{"formula": "hexagonal molybdenum monocarbide", "sg": "P6̄m2, hexagonal", "case": "Mn_Mo, element-rich limits at μ_i = μ_i(pure element) or where a vacancy formation energy reaches zero, other compounds neglected", "xc": "PBEsol on r2SCAN geometries", "remark": "not checked against measurements", "heat of solution of bulk manganese at the Mo-rich limit [eV]": 0.93, "heat of solution of bulk manganese at the C-rich limit [eV]": 0.48}
{"formula": "clean β-Si₃N₄(101̄0) slab", "case": "surface N atom (bonded to 4 Si; 1.9 Å below the adsorbate-free surface's top heavy atom; one of 3 alike) beside intact adsorbed HNMe2, adsorbed at a surface density of 0.76 × 10¹⁴ per cm²", "xc": "r2SCAN on r2SCAN+rVV10 geometries", "remark": "a bond of the surface opens", "net Bader charge of the nitrogen atom in the ground state [e]": -2.30, "Bader charge of N with the core hole (hole charge included) [e]": -1.75, "initial-state ΔBE(N 1s) range across like atoms (max − min) [eV]": 0.06}
{"formula": "α-cristobalite SiO2(101) with 4.9 single silanols per nm²", "case": "band of the O-H stretch of weakly hydrogen-bonded OH bonded to Si (one mode per cell) at the reacting site before the step O-HfCl3* + tBuOH → O-HfCl2(OtBu)* + HCl (earlier: HfCl4 binds at O-H and loses Cl as HCl), 1.6 nm² cell", "xc": "PBEsol", "remark": "not checked against measurements", "I_IR per cell (E ⊥ surface) [km/mol]": 1.2}
{"formula": "tetragonal InAlP₂", "sg": "P4̄m2, tetragonal", "case": "La_Al, growth conditions chosen to minimise the dopant's formation energy, chemical potentials of -2.87 eV (La) and -0.74 eV (Al) referenced to the elements", "xc": "r2SCAN with HSE06 band edges", "remark": "not converged with the cell's size; not checked against measurements", "formation energy in the +2 charge state with the Fermi level at the valence band maximum [eV]": 2.89, "formation energy in the +1 charge state with the Fermi level at the valence band maximum [eV]": 2.20, "formation energy in the 0 charge state with the Fermi level at the valence band maximum [eV]": 2.09, "E_form (E_F at midgap) [eV]": 2.09}